Computed values

- ZnFeOF3 [P2_1/m], (10-1) facet: r2SCAN+U γ_surf 0.46 J/m²
- WMo2Tc3Al [P4/nmm], (111) facet: r²SCAN γ_surf 2.81 J/m²
- PrRe2Al2C [P4/mmm], (001) facet: r²SCAN γ_surf 1.53 J/m²
- TmYO2(O2) [Cm], (11-1) facet: r²SCAN γ_surf 1.03 J/m²
- CsTlP2S6 [Imm2], (112) facet: r²SCAN γ_surf 0.11 J/m²
- HfBeGa2 [P4/mmm], (211) facet: GGA-PBEsol γ_surf 1.75 J/m²
- Nb3CN [Fddd], (012) surface: r²SCAN γ_surf 2.27 J/m²
- TlTaO3F2 [Cc], (510) surface: r²SCAN (remark: perhaps lowered by a distortion) γ_surf 0.79 J/m²
- TiPdSn [P-4m2], (111) facet: GGA-PBEsol (remark: may be polar) γ_surf 1.74 J/m²
- TiW [Fd-3m], (111) surface: GGA-PBEsol γ_surf 2.65 J/m²
- HgZnGeS4 [I-4], (211) facet: r2SCAN+rVV10 γ_surf 0.50 J/m²
- Pt3Zn2Ga [P4/mmm], (001) facet: r2SCAN+rVV10 γ_surf 1.49 J/m²
- ZrTi2N4 [Fd-3m], (100) facet: r²SCAN (remark: may be polar) γ_surf 2.17 J/m²
- IrPSe [P2_13], (111) facet: r2SCAN+rVV10 (remark: may be polar) γ_surf 2.11 J/m²
- InSb2 [P-3m1], (01-12) facet: r²SCAN (remark: perhaps lowered by a distortion) γ_surf 0.31 J/m²
- Ba2MoO5 [P2_12_12_1], (120) facet: r²SCAN γ_surf 0.58 J/m²
- AgCu2PSe4 [Pmn2_1], (230) facet: r²SCAN (remark: perhaps lowered by a distortion) γ_surf 0.24 J/m²
- Hf3Ag [Pm-3m], (311) facet: r²SCAN γ_surf 1.91 J/m²
- Ta3B2 [P4/mbm], (301) facet: r²SCAN γ_surf 3.54 J/m²
- Sn4PS2Cl [C2], (111) surface: r2SCAN+rVV10 γ_surf 0.35 J/m²
- AgAlSi2As4 [I-4], (102) facet: r²SCAN (remark: may be polar) γ_surf 0.66 J/m²
- BeSi7B55As7 [P1], (01-1) surface: r2SCAN+rVV10 (remark: may be polar) γ_surf 2.80 J/m²
- YThB5 [C2/c], (11-1) facet: r²SCAN γ_surf 1.85 J/m²
- V3MoN4 [P-6m2], (21-30) facet: r²SCAN γ_surf 3.23 J/m²
- InSnS2 [R-3m], (11-20) surface: r2SCAN+rVV10 γ_surf 0.18 J/m²
- Nb3MoC4 [Pm-3m], (100) surface: r²SCAN γ_surf 1.46 J/m²
- LaSc2Te4 [Cmcm], (130) facet: r2SCAN+rVV10 γ_surf 0.58 J/m²
- Co2AlRh3S8 [R3m], (0001) facet: r2SCAN+rVV10 γ_surf 0.93 J/m²
- lutetium tritelluride [Cmcm], (010) facet: r2SCAN+rVV10 γ_surf 0.19 J/m²
- TiRuTe [F-43m], (100) surface: r2SCAN+rVV10 γ_surf 1.86 J/m²
- potassium dithioferrate [C2/m], (20-1) facet: r²SCAN γ_surf 0.11 J/m²
- Fe5SiB2 [I4/mcm], (114) facet: r²SCAN γ_surf 2.48 J/m²